DFT results

formula, symmetry, theory, calculated band gap in the presence of spin-orbit coupling [eV]
BiCoPtO6, P-31c, r2SCAN+U, 0.00
tetragonal Cu2Hf2Sn, P4/mbm, r2SCAN, 0.00
trigonal Ge4In2Sr3Zn2, P-3m1, HSE06, 0.00
rhombohedral InScTe2, R-3m, r2SCAN+rVV10, 0.00
rhombohedral FeRhSb2Ti2, R3m, r2SCAN, 0.00
tetragonal La2PbTe, P4/mmm, HSE06, 0.00
hexagonal BIr4Sc, P6/mmm, r2SCAN, 0.00
cubic LaPt4Si12, Im-3, r2SCAN, 0.00